Calculated properties

We ran r²SCAN on Cd1 Ga1 P1 Se1 [R3m] and found that its hole effective mass mh* harmonically averaged over directions is 0.220 m₀, its Hill shear modulus is 31.78 GPa, its Young's modulus (Voigt–Reuss–Hill average) is 82.19 GPa, its C11 is 108.6 GPa and its C12 is 39.36 GPa.
We ran r²SCAN+rVV10 on C16H22Br6F2N2Si [P-1] (remark: doubtful) and found that its hole effective mass mh* harmonically averaged over directions is 4.835 m₀.
When gamma-selenious anhydride [Pmc2_1] (-3% biaxial strain in the (001) plane, other dimensions held) is calculated with rev-vdW-DF2 (remark: doubtful), the hole effective mass mh* harmonically averaged over directions is 1.914 m₀.
We ran r²SCAN on Hf2 S7 Sr3 [I4/mmm] (on the lattice of Ba3Hf2S7) and found that its hole effective mass mh* harmonically averaged over directions is 0.798 m₀.
We ran GGA-PBEsol on F2 O9 Pb2 Ti4 [C2/m] (+2% biaxial strain in the (010) plane, other dimensions held) and found that its hole effective mass mh* harmonically averaged over directions is 3.131 m₀ and its direction-averaged in-plane stress σip (positive for tension) is 4.522 GPa.
When wurtzite gallium monophosphide (at 2 GPa) is calculated with GLLB-SC, the hole effective mass mh* harmonically averaged over directions is 0.310 m₀. When GaP (phase not stated) at ambient pressure is measured, the hole mass is 0.6 m_e (4 K).
We ran r²SCAN on KTiSe2 [C2/c] (remark: doubtful) and found that its hole effective mass mh* harmonically averaged over directions is 3.393 m₀.
When NaHgF3 [R3c] is calculated with vdW-DF3-opt2 (remark: doubtful), the hole effective mass mh* harmonically averaged over directions is 2.922 m₀.
We ran MS2 on thallium hexachlorostannate [Fm-3m] (+1.5% biaxial strain in the (001) plane) (remark: doubtful) and found that its hole effective mass mh* harmonically averaged over directions is 1.630 m₀.
When As1 B1 In1 P1 [Pmn2_1] is calculated with r²SCAN, the hole effective mass mh* harmonically averaged over directions is 0.203 m₀.
When C6H6O7 [P2_12_12_1] (at 1.5 GPa) is calculated with r²SCAN+rVV10 (remark: doubtful), the hole effective mass mh* harmonically averaged over directions is 7.617 m₀.
When scandium orthoniobate [P-4m2] (on the lattice of YNbO4) is calculated with GGA-PBEsol (remark: doubtful), the hole effective mass mh* harmonically averaged over directions is 1.722 m₀.
When Ba1 Bi1 Li1 [P6_3/mmc] is calculated with WC, the hole effective mass mh* harmonically averaged over directions is 0.114 m₀, the Hill shear modulus is 23.71 GPa, the Young's modulus (Voigt–Reuss–Hill average) is 56.49 GPa, the C11 is 68.17 GPa and the C12 is 11.87 GPa.
We ran GGA-PBEsol on Be2 Cu1 Sc1 Te4 [Ama2] and found that its hole effective mass mh* harmonically averaged over directions is 0.862 m₀ and its energy relative to the I-42m ordering is 9.181 meV atom⁻¹.
When Al1 O4 W1 [C2/m] (+2% biaxial strain in the (100) plane) is calculated with r²SCAN (remark: doubtful), the hole effective mass mh* harmonically averaged over directions is 7.205 m₀.
We ran rev-vdW-DF2 on H1 In1 S1 [Pm] (-2% uniaxial strain along [001]) and found that its hole effective mass mh* harmonically averaged over directions is 2.303 m₀, its E_strain is 1.645 meV atom⁻¹ and its stress along the uniaxial loading direction (positive for tension) is -1.080 GPa.
We ran r²SCAN on silicon(IV) oxide [P2_1] (+4.5% shear strain between [100] and [010]) and found that its hole effective mass mh* harmonically averaged over directions is 2.509 m₀, its E_strain is 2.577 meV atom⁻¹ and its shearing stress (τ) is 1.231 GPa.
We ran rVV10 on Nb2 Re2 S7 Te1 [Pm] and found that its hole effective mass mh* harmonically averaged over directions is 1.073 m₀.
We ran r²SCAN on Cl1 La2 N1 O1 [P3m1] (remark: doubtful) and found that its hole effective mass mh* harmonically averaged over directions is 3.981 m₀.
We ran GGA-PBEsol on RhC6N6H3 [P-31m] (on the lattice of CoC6N6H3) (remark: doubtful) and found that its hole effective mass mh* harmonically averaged over directions is 2.467 m₀.
When Pb3Cd2Se5 [R-3m] is calculated with BLYP, the hole effective mass mh* harmonically averaged over directions is 0.287 m₀.
We ran r²SCAN on Al1 Ga2 P3 [Cm] (at 1 GPa) and found that its hole effective mass mh* harmonically averaged over directions is 0.334 m₀.
When Cs3RbOI2 [Immm] is calculated with AM05 (remark: doubtful), the hole effective mass mh* harmonically averaged over directions is 1.011 m₀.
We ran r²SCAN+D3(BJ) on Br4 P3 Sb1 Zn4 [Cm] and found that its hole effective mass mh* harmonically averaged over directions is 0.400 m₀.